Formula & Symmetry & Functional & Result \\
\hline
RuCa2SbO6 & P2_1/c & r2SCAN & average QTAIM charge of Ca 1.60 e; average QTAIM charge of Ru 1.56 e; average QTAIM charge of Sb 2.98 e; average QTAIM charge of O -1.29 e \\
Y$_{2}$HfPd$_{9}$ & P4/mmm, tetragonal & r2SCAN & Hf–Pd nearest-neighbor distance 2.79 Å; first-neighbor distance r(Pd–Pd) 2.79 Å; Y–Pd nearest-neighbor distance 2.87 Å \\